According to r²SCAN on HSE06 geometries, a pair made of a Zn dopant on an Al site and a Be dopant on an Al site in w-aluminum nitride (charge -1, spin 1/2, about Cs symmetry, nucleus: N with 3 Al at 1.85 to 1.86 Å and 1 Zn at 1.96 Å, 3.32 Å from the atom with the most spin) (remark: in a test radical the isotropic part was over 25% off the all-electron value) has an isotropic ¹⁴N hyperfine coupling a of 2.16 MHz and an axial ¹⁴N hyperfine coupling b (A∥ = a + 2b) of 2.23 MHz.
According to PBEsol on HSE06 geometries, Zn on Ga's site next to Zn on Ga's site in wurtzite GaN (space group P63mc) (charge -1, spin 1/2, about Cs symmetry, nucleus: N with 3 Ga at 1.92 to 1.93 Å and 1 Zn at 2.02 Å, 3.21 Å from the atom with the most spin, mean of 2 alike) has an isotropic ¹⁴N hyperfine coupling a of 6.70 MHz, an axial ¹⁴N hyperfine coupling b (A∥ = a + 2b) of 5.01 MHz and a net spin on the atom (in its Voronoi cell) of 0.101 electrons.
According to DD-PBE0 on HSE06 geometries, a Cu dopant on a B site in cubic BN (boron nitride) (space group F-43m, No. 216) (charge 0, spin 1, about C2v symmetry, nucleus: N with 3 B at 1.49 to 1.53 Å and 1 Cu at 1.79 Å, 1.79 Å from the atom with the most spin, mean of 2 alike) has an isotropic ¹⁴N hyperfine coupling a of 2.99 MHz, an axial ¹⁴N hyperfine coupling b (A∥ = a + 2b) of 3.48 MHz, a quadrupole coupling eQVzz/h of ¹⁴N of -1.53 MHz and a net spin on the atom (in its Voronoi cell) of 0.130 electrons.